Compound & Symmetry & Functional & Remark & Energy relative to the R-3c structure [meV/atom] \\
\hline
carbon diselenide (CSe2) & P-3m1 & HSE06 & doubtful: it includes the strain energy of another functional's geometry & 880.6 \\
BiNiO3 & Imma & SCAN & doubtful: it includes the strain energy of another functional's geometry & -77.04 \\